First-principles data

crystal; space group; case; theory; remark; result
amorphous In-Ga-O with In:Ga = 1:5; -; mean spectrum of 8 random O atoms, melt-quench model no. 4, without defects, 1 eV smearing, energy calibration from the experimental ZnO peak position; LAK with a full core hole on r2SCAN geometries; "not checked against measurements; a learned potential made the glass"; "peak cross-section of the O K-edge absorption (1st of 2 peaks) 1.11 Mb; peak cross-section of the O K-edge absorption (2nd of 2 peaks) 0.74 Mb"
Co; Fm3̄m, cubic; In impurity on the (111) surface, In adsorbed at a terrace fcc site, one atom every 7.3 Å along the step direction, unreconstructed stepped (332) surface with 11.3 Å wide terraces separated by close-packed, {111}-microfaceted B steps; PBEsol; converged only to about 0.04 eV; change in the work function from the clean surface's -0.49 eV
gas-phase reaction NbCp(CO)4 → Nb(CO)4 + Cp; -; -; a collision-limit estimate on CCSD(T)//PBE0-D3(BJ) with Lindemann falloff; not checked against measurements; log10 of an upper bound on the rate constant in s⁻¹ (300 °C, in 100 Pa of N2) -23.1
reaction of adsorbed AlH₃ with adsorbed CuI to form adsorbed AlH₃I and an adsorbed copper atom on Al/Cu-terminated η2-CuAl(001), with cell axes ordered b < c < a; -; -; r2SCAN+rVV10//rev-vdW-DF2; this method puts whole depositions too far uphill; reaction energy (each species adsorbed separately) 0.39 eV
free-standing (001) slab of polar orthorhombic (Pca21) HfO₂ with 3 cation layers; -; c-axis polarization, per 26 Å² cell: 1 extra OH⁻ on the positive side, 1 extra H⁺ on the negative side; HSE06 on r2SCAN+rVV10 geometries; "not checked against measurements; the bare film is only metastable; sensitive to the arrangement of H"; change in ionisation energy from the bare film (from the bulk band edge, mean of both faces) -0.58 eV
bare monoclinic ZrO2(001); -; "O atom (in C2H5O; bonded to C, and to Zr of the surface; accepting an H bond from O) of reacted EtOH (split into C2H5O (on Zr) and H (on O)), coverage 0.93 per nm²"; PBEsol ΔSCF on r2SCAN+rVV10 geometries; "its lab check passed, but had no case like this; the surface is metastable, as it has a lower form; other products may be lower"; "core-level O 1s binding energy (from the vacuum level of the adsorbate-free surface, calibrated to one measured line) 536.71 eV; core-level O 1s binding-energy shift (relative to the substrate's own line) 0.89 eV"
otherwise H-covered Si(001)-2×1; -; reaction AsCl3(g) → AsCl2* + Cl* (dissociative adsorption) at neighbouring atoms of two dimers in one row (bare Si and bare Si), 2.36 nm² cell; HSE06-D3(BJ)//r2SCAN+rVV10; not checked against measurements; "adsorption energy before reaction (negative if bound) -1.02 eV; reaction energy (from the separated reactants to the product) -3.62 eV"
wurtzite BeO; P6₃mc, hexagonal; V_O–F_O complex, lowest-energy configuration for each charge state; HSE06; not checked against measurements; "lowest principal value of the elastic dipole (positive if it expands the crystal) (charge -1, Fermi level at the valence band top) 0.7 eV; middle principal value of the elastic dipole (positive if it expands the crystal) (charge -1, Fermi level at the valence band top) 0.9 eV; highest principal value of the elastic dipole (positive if it expands the crystal) (charge -1, Fermi level at the valence band top) 17.3 eV"
amorphous In-Zn-O with In:Zn = 1:3; -; "O atom (neighbours Zn at 1.89 Å (which has 3 O), Zn at 1.91 Å (4 O), Zn at 1.92 Å (4 O); 2.89 Å from the defect) at an O vacancy holding one H (charge -1; as H on metal; the missing O was bonded to 1 In and 3 Zn; nearest metals Zn at 1.5 Å, Zn at 1.9 Å, In at 2.2 Å, Zn at 2.7 Å and Zn at 2.9 Å)"; LAK on r2SCAN geometries; "such values missed their lab check; a learned potential made the glass; it may ionize in a larger cell; metals trap two of the electrons, and in HSE06 such forms are almost never as stable as charge +1; the sign means little, as η is near 1"; "quadrupole coupling C_Q of ¹⁷O 2.46 MHz; field-gradient asymmetry η 0.96"
a-In–Ga–Zn–O with cation ratio In:Ga:Zn = 5:1:3; -; "In atom (bonded to 5 O; to 6 O without the defect; 2.15 Å from the defect) at an O vacancy (charge 0; the missing O was bonded to 1 In, 1 Ga and 1 Zn; nearest metals Ga at 1.4 Å, Zn at 1.6 Å, In at 2.1 Å, Zn at 3.3 Å and Zn at 3.4 Å)"; LAK on r2SCAN geometries; "such values missed their lab check, which had only other elements; a learned potential made the glass"; quadrupole coupling C_Q of ¹¹⁵In 253 MHz
Sc-doped t-ZrO₂ (P42/nmc) with 6.25% cation substitution, 1.56% charge-compensating and 3.12% uncompensated O vacancies per O site; -; cell and ions relaxed to zero stress, single Zr₃₀Sc₂O₆₁ SQS cell; HSE06 on r2SCAN+rVV10 geometries; not checked against measurements; theoretical band gap (counting any defect levels) 1.9 eV
alpha-quartz SiO2; P3221; Hf on Si's site next to interstitial Cu, charge +2, spin 1/2, about C1 symmetry, nucleus: Si with 4 O at 1.57 to 1.68 Å, 2.77 Å from the atom with the most spin; HSE06; the isotropic part lacks core polarization; "isotropic ²⁹Si hyperfine coupling a 3.19 MHz; axial ²⁹Si hyperfine coupling b (A∥ = a + 2b) -0.51 MHz"
H interstitial near the a-SiO₂/β-Ga₂O₃(010) interface; -; 5.3 Å into the β-Ga2O3 from interface 2, bonded to 1 O at charge +1, bonded to 1 O at charge -1; HSE06; "one site in one model; the H stays a proton, with its electrons on the stack's own atoms"; "net spin moment (charge state -1) 0.00 μB; length of the H atom's shortest bond, to O (charge state -1) 0.965 Å; intrinsic atomic orbital (IAO) charge of the H atom (charge state -1) 0.39 e"
HfSiO₄/Si(001); -; "O atom (bonded to 2 Si at 1.68 to 1.78 Å and 1 Hf at 2.50 Å; 1.8 Å from the defect's centre; 0.3 Å into the amorphous HfSiO4 from the interface) at a Si dangling bond (backed by two Si and one O) (charge -1; 0.3 Å into the Si from the interface) in a stack"; PBEsol ΔSCF on HSE06 geometries; "atoms' shifts narrowly missed their lab check; one small model of the interface"; "core-level O 1s binding-energy shift (relative to the same atom without the defect) -0.50 eV; initial-state part of the O 1s shift (relative to the same atom without the defect) -0.25 eV; final-state (screening) part of the O 1s shift (relative to the same atom without the defect) -0.25 eV"
Ta₂N; P3̄1m, trigonal; V_N–Br complex, minimum-energy N position, Br coordination: 6 Ta + 3 N; RPBE on rescaled r2SCAN geometries; "not checked against measurements; the lowest interstitial has a host atom off its site, which may take a high barrier to reach; in the undisturbed crystal it would dissolve less, bind to vacancies more strongly and perhaps move faster; the small cell strains the interstitial, raising its energy"; "binding energy of interstitial Br to the vacancy (positive if they attract, without zero-point energy) 2.20 eV; binding energy of interstitial Br to the vacancy (positive if they attract, with zero-point energy from r2SCAN) 2.19 eV"
gaseous SiF3(OtBu); -; name: (tert-butoxy)trifluorosilane; binary-encounter-Bethe (BEB) theory on Hartree-Fock orbitals with an ωB97M-V threshold; this method missed its lab check; peak total electron-impact ionization cross section 15.5 Å²